| Crystal | Symmetry | System | Functional | Remark | ΔE_sub [eV] |
|---|---|---|---|---|---|
| RhNiP | P31m | Se substituting for P (3-fold site), 1 in 9 | r²SCAN | - | 1.47 |
| ordered ScAs0.25Sb0.75 | No. 65 | bismuth dopant on an arsenic site (BiAs), 1 out of 4 | LDA | doubtful: it includes the strain energy of another functional's geometry | 1.20 |
| MoSi2-type Ti2Pd | No. 139 | bismuth dopant on a palladium site (BiPd), 1 out of 9 | N12 | doubtful: it includes the strain energy of another functional's geometry | 1.38 |
| Zn3SSe2 | No. 9 | arsenic dopant on a sulfur site (AsS), 1 out of 6 | PET-OMat-S+D3(BJ) (machine-learned potential) | - | 2.26 |
| 1T-PtTe2 | - | rhenium dopant on a platinum site (RePt), 1 out of 9 | r2SCAN-L | doubtful: it includes the strain energy of another functional's geometry | 1.86 |
| La2AgF8 | No. 12 | barium dopant on a lanthanum site (BaLa), 1 out of 6 | r²SCAN | - | 3.97 |
| In2Ga4As3Sb3 | No. 157 | lead dopant on an indium site (PbIn), 1 out of 6 | HSE06 | doubtful | 1.34 |
| ZrSnS2Te2 | - | phosphorus dopant on a sulfur site (PS) (next to 2 Sn and 1 Zr) in a sheet, 1 out of 12 | SevenNet-0 (machine-learned potential) | - | 0.99 |
| ordered Cd0.875Zn0.125Se0.625Te0.375 | No. 156 | phosphorus dopant on a selenium site (PSe) (site 3 of 5), 1 out of 15 | r2SCAN+rVV10 | - | 2.00 |
| Zr3Ti3NiSb2 | P31m | V substituting for Ti, 1 in 9 | r²SCAN | - | 0.66 |
| La2Rh3Ni | No. 166 | silver dopant on a rhodium site (AgRh), 1 out of 12 | r²SCAN | - | 1.05 |
| RaI4 | No. 2 | bromine dopant on an iodine site (BrI) (site 2 of 4), 1 out of 24 | r²SCAN | - | -0.43 |